DFT results

amorphous SiO2, reaction Si-O + NH3 → Si-NH2 + H-O of one molecule with one Si-O bond, at one 1.61 Å bond picked as typical, with the attacked Si bonded to 4 O, and the leaving O to 2 Si at an angle of 158° to the bond by r2SCAN+rVV10 (remark: a learned potential made the glass) → zero-point energy (ZPE) contribution to the transition state energy, referenced to the isolated molecule and the empty glass 0.02 eV, zero-point energy correction to the reaction energy (relative to the free gas and the empty glass) 0.09 eV